Calculated properties

We ran r2SCAN+rVV10 on an indium-on-chromium substitution in C15 Cr2Nb (1 of 16 replaced) (remark: doubtful: it includes the strain energy of another functional's geometry) and found that its ΔE_sub is 0.74 eV.

When the (101) face of Co4Fe in I4/m, No. 87 (slab thickness = 7.6 Å) is calculated with TASK, the workfunction is 3.72 eV.

When the (001) face of Cu2LiKCl4 in I222, No. 23 (slab thickness = 8.0 Å) is calculated with mBEEF (remark: doubtful: the result may owe much to the strain of another method's geometry), the ionization potential (IP) is 5.68 eV.

We ran HISS+SOC on the (010) surface of AuSnInSe3 in Cmcm (13.9 Å film) (remark: doubtful: it includes the strain energy of another functional's geometry) and found that its surface energy per unit area is 0.15 J m-2.

We ran r²SCAN on a neutral zinc interstitial in Zn7SSe6 in Imm2, No. 44 (28 atoms per supercell) and found that its maximum host-atom displacement is 0.187 Å.

When a neutral carbon vacancy (next to 4 Sn) in Sn2Si2CGe3 in Cmm2, No. 35 (32 atoms per supercell) is calculated with HSE, the calculated energy separation between the highest filled and lowest empty states is 0.000 eV.

We ran DFT-LDA on the (110) face of WAs in I41md, No. 109 (slab thickness = 7.1 Å) and found that its electronic DOS in a window of about ±0.2 eV centered on the Fermi energy is 0.580 states/eV per atom.

When Mg2CdZn2Se5 in I-4m2 is calculated with PBEsol+D3 (remark: doubtful: it includes the strain energy of another functional's geometry), the E_f is -0.81 eV atom⁻¹.